MnHg3Se4 in P-43m, spins alternating (001) planes by WC → maximum local spin moment 4.271 Bohr magnetons
GaScAl2N4 in I-4m2 by HSE06 → theoretical energy gap 2.7 eV
PbSrTi2O6 in P4/mmm, at 2 GPa by mBJ → theoretical minimum direct band gap 2.713 eV
MnNi5Cu2 in I4/mmm, at 4 GPa by PBEsol → magnetic moment per atom 0.6 μ_B/atom
WMo2Te6 in C2/m, +2.4% biaxial strain in the (001) plane, other dimensions held by optB88-vdW (remark: doubtful: the average over energy may be far from the value at the Fermi level itself, and can even change the other way) → DOS within ~0.2 eV of E_F 0.601 states/eV per atom
NiVO4 in C2/m, -1.5% uniaxial strain along [010] by r2SCAN+rVV10 → magnetic moment per atom 0.2 μ_B/atom
Ba2GaNbO6 in Fm-3m by PBEsol → volume 13 Å³/atom
W2VO6 in P4_2/mnm by HSE06 → volume 11 Å³/atom
Sr4Zr3O10 in I4/mmm by r2SCAN → hole conductivity effective mass (directional harmonic mean) 1.388 m_e
Ba3Sc4O9 in R-3, -3% biaxial strain in the (0001) plane by PBEsol → lattice parameter a 5.584 Å, unit-cell parameter c 24.05 Å, density 5.643 g/cm3, average nearest-neighbour interatomic distance 2.158 Å, distance from scandium to the closest atom in its first coordination shell 2.031 Å, maximum first-shell Sc–neighbour separation r_max 2.188 Å
C16H20S2 in P-1, at 2 GPa by vdW-DF3-opt2 → theoretical energy gap 2.2 eV
Fe2Co4AlGe in P4/nmm by r2SCAN → volume 11 Å³/atom
Ni5AlSe2 in I4/mmm by rev-vdW-DF2 → volume 15 Å³/atom
HgZn3S3Te in P3m1 by Stillinger-Weber (force field) → compression modulus 96 GPa
FeCo2Ir2ZnGa2 in P4mm by r2SCAN → DOS within ~0.4 eV of E_F 0.406 states/eV per atom, near-E_F spin polarization -24.85 %, maximum local spin moment 3.124 Bohr magnetons
ZrWSe4 in P2/m by revTPSS (remark: doubtful: it includes the strain energy of another functional's geometry) → formation energy per atom -0.8 eV atom⁻¹
Au3Cu in Pmmn by EAM (force field) → compression modulus 199 GPa
VNi7 in P-6m2, on the lattice of HfNi7 by r2SCAN (remark: doubtful) → magnetic moment per atom 0.2 μ_B/atom
chalcopyrite CuBSe2, -3% biaxial strain in the (001) plane by SOGGA11 → median of the optical transition energies 4.376 eV, E(ε) − E(0) 12.90 meV/atom, mean in-plane stress σ_∥ (positive = tensile) -4.164 GPa
AlGa3P4 in P3m1 by HSE06 → theoretical energy gap 2.2 eV
trisodium hexafluoroaluminate in I4/mmm, at 20 GPa by r2SCAN → electron effective mass m* 0.60 m_e
Sc4IrCu3 in P4/mmm by vdW-DF2 → volume 18 Å³/atom
FeTi2S4 in F-43m, +3% biaxial strain in the (111) plane, other dimensions held by PBEsol → DOS within ~0.4 eV of E_F 0.970 states/eV per atom, maximum local spin moment 2.657 Bohr magnetons, mean in-plane stress σ_∥ (positive = tensile) 6.045 GPa
Ca4Mg4Si3Ge in I4mm by PBEsol → volume 23 Å³/atom